Calculated properties

a single Au adatom on Ag(111) under 1.5% of biaxial compression was studied in r2SCAN+rVV10 (remark: not checked against measurements), where its lowest hopping diffusion barrier equals 0.070 eV.
Within PBEsol, an isolated In atom adsorbed on diamond(111) capped by a full monolayer of H, one per top C atom (remark: the same calculation in r2SCAN+rVV10 missed its lab check on barriers; a barrier under about 0.01 eV isn't resolved) is found to have a lowest hopping diffusion barrier of 0.006 eV.